DFT results

## the 180° domain wall on (11-20) in wurtzite CdS, the armchair inversion boundary
r²SCAN+rVV10 results
mean bond distance around Cd atoms in the domain interior: 2.534 Å
average length of the bonds formed by Cd at the domain boundary: 2.538 Å
Cd mean bond length (moving domain wall, transition state): 2.527 Å

## gaseous ScF2, name: scandium difluoride
ωB97M-V//ωB97X-D3(BJ) results
Sc 4s character of the added electron's orbital in the geometry-optimised anion: 68 %
Sc 3d character of the added electron's orbital in the geometry-optimised anion: 15 %
added-electron orbital character not attributable to occupied free-atom shells (geometry-optimized anion): 16 %
root-mean-square radius of the excess electron's orbital at the optimized anion geometry: 2.4 Å

## gaseous bis(trimethylsilyl)tellurium (Te(SiMe3)2), Te atom (bonded to 2 Si), molecule in isolation
r²SCAN ΔSCF on r²SCAN+rVV10 geometries results
remark: its lab check passed, but lacked some of these elements
core-level Te 3d5/2 binding-energy shift (relative to Te bonded to 2 C in gaseous TeEt2): -0.87 eV
initial-state part of the Te 3d5/2 shift (relative to Te bonded to 2 C in gaseous TeEt2): -0.48 eV
final-state (screening) part of the Te 3d5/2 shift (relative to Te bonded to 2 C in gaseous TeEt2): -0.39 eV

## isolated system of one neutral chlorine atom and one neutral lutetium atom, lowest-energy state found, zero impact parameter, as a function of c.m. collision energy
scalar-relativistic r²SCAN results
remark: not checked against measurements
turning-point distance for a collision energy of 1000 eV: 0.581 Å
turning-point distance for a collision energy of 3000 eV: 0.4121 Å

## beta-Ga$_{2}$O$_{3}$ (C2/m, no. 12), O vacancy (VO), O site with Ga coordination number 3 and average bond distance 1.91 Å, supercell moment 1 μB for charge +1, 0 μB for charge 0, metastable atomic arrangement for charge 0
HSE results
remark: one charge is never the lowest (negative U); the host also self-traps holes; such values missed their lab check
free-to-bound emission linewidth at 0 K (hole capture in charge state 0): 0.52 eV

## ferroelectric LiNbO$_{3}$, Cr interstitial defect ($\mathrm{Cr_{i}}$), chemical potentials referenced to the elemental phases
r²SCAN with HSE06 band edges results
remark: a lower state may be missing; the guest may have taken a host atom's site; not checked against measurements
formation energy with the Fermi level at midgap: -3.75 eV
stable charge state q at midgap E$_{F}$: 3 e

## TiSi$_{2}$ (Fddd, no. 70), randomly distributed Ti vacancies, 11.9 defects per 100 lattice sites, i.e. 36% of the Ti sublattice
GGA-PBEsol results
electronic density of states at the Fermi energy, N(E$_{F}$): 0.45 states/(eV atom)

## dissociation of adsorbed SiHCl$_{3}$ into adsorbed SiCl$_{3}$ and H on F-covered, Si-terminated tetragonal MoSi$_{2}$(112) (16.9 F nm⁻²), slab area 1.24 × 10⁻¹⁴ cm² per cell
optB88-vdW//rev-vdW-DF2 results
remark: the same calculation in rev-vdW-DF2 missed its lab check on clean surfaces' barriers; the surface itself rearranges; the layer rearranges into a higher form than its reference, and a lower one may exist; may include a further rebuilding of the surface; further bonds break past the saddle
forward barrier E$_{a}$,fwd, referenced to the adsorbed reactant: 3.34 eV
reverse reaction barrier with respect to separately adsorbed products: 2.17 eV
transition-state energy referenced to the vapour-phase reactant: 2.80 eV
transition-state destabilization relative to the clean surface, both energies referenced to the gas (positive = less stable): 2.76 eV